Computed values

Formula & Space group & Method & E$_{f}$ [eV/atom] \\
\hline
CaMgMo$_{6}$S$_{8}$ & P1 & r²SCAN+rVV10 & -1.09 \\
Pd$_{7}$Se$_{4}$ & P$\bar{4}$3m & HSE06 hybrid DFT & -0.17 \\
Fe$_{2}$SiZr & Fm$\bar{3}$m & r2SCAN meta-GGA & -0.27 \\
AgNb2O6 & Immm & r2SCAN meta-GGA & -2.23 \\